Calculated properties

Nb2W2Mo3C7 (space group P3m1), P dopant on a C site (site 1 of 7), x_P = 14.3% | AM05 | DOS near E_F (about ±0.4 eV): 0.347 states/eV per atom
indium tantalate (InTaO4) (space group Cmmm), (100) slab, 13.5 Å thin film | r2SCAN | electron affinity (EA): 6.09 eV
LiCdPSe4 (space group I-4), (100) slab, 9.3 Å thin film | LDA (remark: doubtful: it includes the strain energy of another functional's geometry) | surface energy γ: 0.33 J/m^2
Hf4FeGa (space group P4/mcc), (101) surface, 8.3 Å film | MS1 | work function Φ: 3.78 eV
Ga3SiCP3 (space group Pm) | GLLB-SC | effective mass of electrons: 0.23 m_0
Ca6SiGeN6 (space group R3) | r2SCAN | E_form: -1.15 eV atom⁻¹
ZrTiSe4 (space group P2/m) | GAM | DOS near E_F (about ±0.4 eV): 0.289 states/eV per atom
WAlO4 (space group C2/m), Ge dopant on an Al site, site fraction 1/6 | optB88-vdW (remark: doubtful: it includes the strain energy of another functional's geometry) | substitutional energy: 4.74 eV
YRhZn2Cd2 (space group Imm2) | PET-OMat-S (machine-learned potential) (remark: doubtful: the cell and its end members may not have kept one structure) | E_mix (ref. YRhZn4 and YRhCd4, both F-43m): 39.18 meV atom⁻¹
ZrNi5Si (space group P4/mmm), Pt dopant on a Ni site (12-fold site), site fraction 1/20 | r2SCAN | a: 3.738 Å | unit-cell parameter c: 6.384 Å | mean dopant-site bond length (CN = 12): 2.676 Å | ΔV/V (per-atom volumes): 1.563 %
Sr2Pd4As3 (space group I-4m2) | r2SCAN | DOS near E_F (about ±0.4 eV): 0.397 states/eV per atom
La8SiGe7 (space group Cm) | vdW-DF-C09 | DOS near E_F (about ±0.4 eV): 0.789 states/eV per atom
Ta2NbSe3 (space group R32) | r2SCAN | mean atomic volume: 17.7 Å3/atom
zinc-blende beryllium polonide, neutral Po-on-Be antisite, cell size N_atoms = 32 | r2SCAN | mean outward relaxation of the nearest neighbours around the defect: 0.538 Å | largest atomic shift in the host crystal: 0.538 Å
Cd4HgS2Se3 (space group R3m), (11-20) slab, 6.4 Å thin film | BLYP | electron affinity (EA): 3.86 eV
V4AuSiC2 (space group P-6m2), (11-20) surface, 7.3 Å film | HSE06 | calculated band gap: 0.00 eV